Computed values

## threefold vacancy beside Mg in HfO2, 5 nm on 3.4 nm of SiO2
VASP (PBEsol, Makov-Payne) results
E_B: 1.79 eV
MW: 2.79 V
log₁₀(retention time/s): 5.76
log10 of the erase time in seconds: -3.37

## Na-doped SnO (10^19.7 cm⁻³) grown at 270 °C with an anion share of 1
Our DFT code (r²SCAN) results
remark: an upper limit
compensating charge density (log10 of the value in cm⁻³): 12

## YbCu2 (P6_3/mmc, #194)
DFT (r2SCAN) results
calculated E_gap: 0.00 eV

## NaN3 (Cmce, #64)
hybrid DFT (HSE06) results
calculated E_gap: 5.36 eV

## antifluorite Li2S (Fm-3m)
r²SCAN+rVV10 results
magnetization M: 0.00 μB/atom

## Sb-doped ZnTe (10^19 cm⁻³) grown at 1000 °C with an anion share of 0.1
VASP (PBEsol) results
log₁₀ of the hole density in cm⁻³: 18.77
compensating charge density (log10 of the value in cm⁻³): 14.91
log₁₀ of the solute saturation concentration in cm⁻³: 20.02
supersaturation of the dopant: -0.539 eV

## (0 0 1) ErCuSb2 surface (P4/nmm, #129)
learned potential, on a structure that it relaxed and DFT didn't results
H adsorption energy from a machine-learned potential (structure relaxed with the same potential): 0.14 eV
CH3 adsorption energy from relaxation with a machine-learned potential: 0.50 eV
adsorption energy difference E_ads(H) − E_ads(CH3) from MLIP relaxations: -0.35 eV

## Hf5AlGe3 (P6_3/mcm, #193)
DFT (r2SCAN) results
enthalpy of formation: -0.60 eV/atom

## orthorhombic GeS (Pnma, #62)
HSE06+D3 results
magnetization M: 0.00 μB/atom

## Ge in Si(001) at −2% strain under Se at Δμ = −0.17 eV
Our DFT code (r²SCAN) results
surface energy σ: 0.492 J/m2
potential at the clearing threshold: -1.03 eV
distance to the nearest phase boundary: 0.86 eV
energy change on segregation: -0.0222 eV

## CsRbNiF6 (F-43m)
DFT (r2SCAN) results
magnetization M: 0.00 μB/atom

## YAlO3 (Imma, #74)
r²SCAN+rVV10 results
enthalpy of formation: -3.69 eV/atom
experiment: YAlO3 (perovskite, Pnma): formation enthalpy -1813.4 kJ/mol, or -3.7589 eV/atom (298 K)